{"formula": "AlAs/ZnxMg1−xS (x = 0.25) heterojunction on GaAs(110)", "xc": "HSE06 + SOC", "remark": "this method failed a lab check: barrier for electrons", "barrier height for electrons going from AlAs to Zn0.25Mg0.75S [eV]": 0.019}
{"formula": "β-AlxIn1−xGaO3 (x = 0.75)/β-(AlxGa1−x)2O3 (x = 0.25) heterojunction on β-Al0.75In0.25GaO3(010)", "xc": "a dielectric-dependent hybrid + SOC", "remark": "this method failed a lab check: barrier for holes", "barrier height for holes going from β-Al0.75In0.25GaO3 to β-Al0.5Ga1.5O3 [eV]": -0.048}
{"formula": "film of Fm-3m MgS(100) on P4/n SrBr2(001)", "xc": "r2SCAN+rVV10 with HSE06 band edges", "barrier height for holes going from MgS to SrBr2 [eV]": 1.23, "barrier height for electrons going from SrBr2 to MgS [eV]": -0.44}
{"formula": "P6/mmm LaZn5(10-10) on top of I-42d MgGeP2(110)", "xc": "r2SCAN+rVV10 with HSE06 band edges", "remark": "this method failed a lab check: a barrier's change between two metals on one substrate", "Schottky barrier Φn [eV]": 0.70, "Schottky barrier Φp [eV]": 1.38}
{"formula": "Ge1−xSnx (x = 0.03125)/ZnxMg1−xSe (x = 0.9375) heterojunction on GaAs(110)", "xc": "HSE06 + SOC", "barrier height for holes going from Ge0.96875Sn0.03125 to Zn0.9375Mg0.0625Se [eV]": 1.687, "calculated energy gap of Ge0.96875Sn0.03125 [eV]": 0.579, "calculated energy gap of Zn0.9375Mg0.0625Se [eV]": 2.373}
{"formula": "antimonene on InSe", "xc": "r2SCAN+rVV10", "adhesion energy [meV/Å^2]": 11.35, "interface spacing [Å]": 3.709, "interfacial dipole shift [eV]": -0.078}
{"formula": "amorphous Zn0.8Ba0.2O1 on 4H-SiC", "xc": "dielectric-dependent PBE0", "remark": "a learned potential made the glass", "calculated band-gap energy of the gate insulator [eV]": 3.582}
{"formula": "InAs/Al0.4375Ga0.5625As0.0625Sb0.9375 heterojunction on InAs(001)", "xc": "HSE06 + SOC", "barrier height for electrons going from InAs to Al0.4375Ga0.5625As0.0625Sb0.9375 [eV]": 1.237, "barrier height for holes going from InAs to Al0.4375Ga0.5625As0.0625Sb0.9375 [eV]": -0.404, "calculated energy gap of InAs [eV]": 0.300, "calculated energy gap of Al0.4375Ga0.5625As0.0625Sb0.9375 [eV]": 1.132}